At the PBEsol on rescaled r2SCAN geometries level, an unsupported (111) film with a thickness of 0.73 nm, made of Mo (Im-3m) (8 atomic layers, with 5.8 Cl atoms/nm² adsorbed in an ordered layer on the top face) (remark: not checked against measurements) shows a [E(slab + n Cl) − E(slab) − (n/2) E(Cl2)]/n without ZPE of -3.15 eV.

According to RPBE on rescaled r2SCAN geometries, an unsupported (100) film with a thickness of 1.02 nm, made of ScAl3 (Pm-3m) (5 atomic layers, both faces Al-terminated, with 6 Cl atoms/nm² adsorbed in an ordered layer on the top face) (remark: not checked against measurements) has a [E(slab + n Cl) − E(slab) − (n/2) E(Cl2)]/n without ZPE of -2.06 eV.